| crystal | symmetry | case | functional | remark | substitutional energy [eV] |
|---|---|---|---|---|---|
| TiTaCr4 | F-43m | Sc on the Ti site, 1/4 substitution | r2SCAN+rVV10 | - | 0.7 |
| ordered CsCl0.75Br0.25 | Cmmm | I on the Cl site (site 2 of 2), 1/12 substitution | WC | doubtful: it includes the strain energy of another functional's geometry | 0.8 |
| In2GaP3 | Pmm2 | Ge on the P site (site 4 of 4), 1/12 substitution | LDA | doubtful: it includes the strain energy of another functional's geometry | 1.4 |
| Ti2Mo2Rh | I4/mmm | Hf on the Mo site, 1/10 substitution | MACE-MPA-0 (machine-learned potential) | - | 0.4 |
| ferroelectric LiTaO3 | R3c | Ga substituting for Li, 1 in 8 | HSE | doubtful: it includes the strain energy of another functional's geometry | 5.3 |
| La2AgP2O | C2/m | Hg substituting for Ag, 1 in 6 | HSE | doubtful: it includes the strain energy of another functional's geometry | 0.9 |
| NbTi3O8 | Cm | F on the O site (site 3 of 8), 1/24 substitution | GGA-PBEsol | - | 0.6 |
| Ti3AgS6 | P-31c | P on the S site, 1/24 substitution | GGA-PBEsol | - | 1.5 |
| T′-La2CuO4 | I4/mmm | Mo on the La site, 1/10 substitution | r²SCAN | - | 4.6 |
| Na2TlInS4 | P2/m | Hg on the Tl site, 1/4 substitution | r²SCAN | - | 1.2 |
| Mg2Hf2Pt3 | R-3m | Zr on the Hf site, 1/8 substitution | optB88-vdW | doubtful: it includes the strain energy of another functional's geometry | 0.3 |
| HfNb2Mo3 | P4/mmm | Ti on the Nb site, 1/8 substitution | r²SCAN | - | 0.3 |